Computed values

Within r²SCAN, Au impurity in ZrB$_{2}$ in P6/mmm (chemical-potential range limited by precipitation of the pure elements or by vacancies forming spontaneously, without other compounds as competing phases) (remark: this method missed its lab check; may not be converged with the cell's size; this route is in doubt) is found to have an equilibrium activation energy for diffusion by the Zr vacancy mechanism, relative to its most stable site (Zr-rich limit) of 12.91 eV and an activation energy for Zr-vacancy-mediated diffusion at equilibrium under B-rich conditions, referenced to the most stable site of 6.14 eV.
Within TASK, a Si vacancy near the interface of SiO2 on 4H-SiC(1-100) (1.0 Å into the 4H-SiC from interface 1, at a site bonded to 3 C + 1 O) (remark: one site in one model; one charge is only metastable; the defect moves or rebonds away from this site; includes a wider rearrangement of the stack; its rebonding leaves an atom further out short of a bond; the same calculation in HSE06 missed its lab check) is found to have a position of the -1/-4 charge transition level relative to the valence-band maximum of 4H-SiC of 3.45 eV.
the gas-phase insertion SiH(CH3)3 + SiCl2 → CH3Si(CH3)2SiHCl2 was studied in ωB97X-D3(BJ), where its entropy of activation at 298 K and 1 bar (singlet pathway, from separated reactants) equals -164.3 J/(mol K) and its change in zero-point energy on going from the free reactants to the singlet transition state equals 2.5 kJ/mol.
Within r²SCAN on r²SCAN+rVV10 geometries, the reaction La-O + NH3 → La-NH2 + H-O of one molecule with one La-O bond in amorphous La2O3 (at one 2.36 Å bond picked as typical, with the attacked La bonded to 6 O, and the leaving O to 4 La at angles of 100°, 120° and 133° to the bond) (remark: barely checked against measurements; a learned potential made the glass; other bonds change too; probably about 0.2 eV too low, to judge by coupled cluster on molecules; the search is unsure in glasses with a metal; includes the molecule's move from another atom, where it may react more easily; the attacked bond doesn't fully break; a higher saddle may lie on the way) is found to have a ΔE‡ relative to the molecule's lowest minimum beside the bond of 0.78 eV.
a shorted capacitor of polar (Pca21) ZrO2 (001) between Ti-ended TiN(111) electrodes (8 cation planes thick, rock-salt TiN strained to fit the film, abrupt single-domain model, polarization counted from cubic fluorite, with 1/2 O added and 1/2 H added for each outermost cation at its top interface, polarized away from the top interface, planes counted from the interface that the polarization points away from) was studied in r²SCAN+rVV10 (remark: not checked against measurements), where its mean cation Bader charge q$_{Bader}$ in cation plane 7 equals 2.63 e and its mean cation Bader charge q$_{Bader}$ in cation plane 8 equals 1.90 e.
lead diffusion along the Σ5 (310)[001] symmetric tilt grain boundary in fcc rhodium was studied in PBEsol (remark: the same calculation in r2SCAN missed its lab check; may depend on the cell's width), where its activation energy difference relative to bulk diffusion, along the easiest direction equals -1.20 eV and its activation enthalpy of s·δ·D$_{gb}$ relative to volume diffusion, lowest-energy direction equals -2.34 eV.
A Ga atom (bonded to 4 O; 3.32 Å from the defect) at an O vacancy holding one H (charge +1; as H on metal; the missing O was bonded to 2 Ga and 1 Zn; nearest metals Ga at 1.8 Å, Ga at 2.7 Å, Zn at 3.0 Å, Zn at 3.5 Å and Ga at 3.6 Å) in amorphous oxide of Ga and Zn in the atomic ratio 1:1 was studied in r²SCAN (remark: not checked against measurements; a learned potential made the glass; without the cell's charged background, about 0.2 eV higher per unit of positive charge; with the core hole its sign may differ), where its initial-state contribution to the Ga 1s binding energy shift from the average over Ga atoms in the defect-free film equals 0.10 eV and its Ga 1s binding energy shift in the initial-state approximation, relative to the same atom without the defect equals -0.27 eV.
Within HSE06 on r²SCAN geometries, an O atom (bonded to 1 Ga and 2 Zn; 3.04 Å from the defect) at an O vacancy (charge 0; the missing O was bonded to 2 Ga and 1 Zn; nearest metals Zn at 1.6 Å, Ga at 1.7 Å, Ga at 2.4 Å, Ga at 3.1 Å and Ga at 3.2 Å) in amorphous oxide of Ga and Zn in the atomic ratio 2:1 (remark: such values missed their lab check; a learned potential made the glass) is found to have a ¹⁷O NMR quadrupolar coupling parameter C_Q of 5.70 MHz.